Computed values

Hf2Ti2VN5 (R-3m)
functional: r2SCAN
remark: doubtful: it includes the strain energy of another functional's geometry
ΔEf: -1.78 eV per atom